With EV93, we obtain for Sc₄CoAg₃ [P4/mmm] (+3.6% uniaxial deformation along [001], cell otherwise fixed) a theoretical bandgap of 0.00 eV.